{"formula": "wurtzite GaN", "case": "(Be(Ga) + F(i)) complex, charge -1, Cs symmetry, local vibrational mode: the 4th highest of 7, in a phonon gap", "xc": "r2SCAN meta-GGA", "remark": "its lab check passed, but had no case like this", "Δω_harm (¹⁴N → ¹⁵N at an N site 1.81 Å from the defect Be) [cm⁻¹]": -2.3}